First-principles data

- CsDyMo2O8 (P2/c): r²SCAN cesium phonon band centre 55 cm⁻¹, dysprosium phonon band centre 129 cm⁻¹, molybdenum phonon band centre 285 cm⁻¹, oxygen phonon band centre 439 cm⁻¹
- Cs3B6H12Se4Br (P63mc): r²SCAN ΔE_f -0.51 eV atom⁻¹
- BaGdCuSe3 (Cmcm): r2SCAN+rVV10 Ba root mean square displacement (1D RMSD) at 298 K 0.110 Å, Gd root mean square displacement (1D RMSD) at 298 K 0.089 Å, Cu root mean square displacement (1D RMSD) at 298 K 0.122 Å, Se root mean square displacement (1D RMSD) at 298 K 0.093 Å
- As2TeSe2 (C2/m), negative charge carriers (e⁻): HSE06+SOC S at carrier concentration 1e+18 cm⁻³ and T = 900 K -507 uV/K, S at carrier concentration 1e+19 cm⁻³ and T = 900 K -350 uV/K, S at carrier concentration 1e+20 cm⁻³ and T = 900 K -173 uV/K, S at carrier concentration 1e+21 cm⁻³ and T = 900 K -93 uV/K